Simulation summary

| Formula | Case | Theory | Remark | Result |
|---|---|---|---|---|
| gaseous CuI2 | name: copper diiodide | ωB97M-V//ωB97X-D3(BJ) | - | weight of I-centered 5p orbitals in the relaxed anion's excess-electron orbital 62 %; weight of Cu-centered 3d orbitals in the relaxed anion's excess-electron orbital 38 %; r_rms of the extra electron's orbital in the relaxed anion 2.3 Å |
| gaseous SnMe2I2 | name: diiododimethyltin | ωB97M-V//ωB97X-D3(BJ) | - | weight of I-centered 5p orbitals in the relaxed anion's excess-electron orbital 36 %; weight of Sn-centered 5p orbitals in the relaxed anion's excess-electron orbital 30 %; weight of Sn-centered 5s orbitals in the relaxed anion's excess-electron orbital 22 %; weight of C-centered 2p orbitals in the relaxed anion's excess-electron orbital 7 %; r_rms of the extra electron's orbital in the relaxed anion 2.6 Å |
| gaseous GeHI3 | name: triiodogermane | ωB97M-V//ωB97X-D3(BJ) | - | weight of I-centered 5p orbitals in the relaxed anion's excess-electron orbital 58 %; weight of Ge-centered 4s orbitals in the relaxed anion's excess-electron orbital 24 %; weight of Ge-centered 4p orbitals in the relaxed anion's excess-electron orbital 13 %; r_rms of the extra electron's orbital in the relaxed anion 2.8 Å |
| gaseous RuI4 | name: ruthenium tetraiodide | ωB97M-V//ωB97X-D3(BJ) | a ground state's spin is unsure | weight of I-centered 5p orbitals in the relaxed anion's excess-electron orbital 68 %; weight of Ru-centered 4d orbitals in the relaxed anion's excess-electron orbital 29 %; r_rms of the extra electron's orbital in the relaxed anion 2.5 Å |
| gaseous GeF2I2 | name: difluorodiiodogermane | ωB97M-V//ωB97X-D3(BJ) | - | weight of I-centered 5p orbitals in the relaxed anion's excess-electron orbital 56 %; weight of Ge-centered 4s orbitals in the relaxed anion's excess-electron orbital 27 %; weight of Ge-centered 4p orbitals in the relaxed anion's excess-electron orbital 8 %; weight of F-centered 2p orbitals in the relaxed anion's excess-electron orbital 6 %; r_rms of the extra electron's orbital in the relaxed anion 2.7 Å |
| gaseous IBr | name: iodine monobromide | ωB97M-V//ωB97X-D3(BJ) | - | weight of I-centered 5p orbitals in the relaxed anion's excess-electron orbital 62 %; weight of Br-centered 4p orbitals in the relaxed anion's excess-electron orbital 36 %; r_rms of the extra electron's orbital in the relaxed anion 2.2 Å |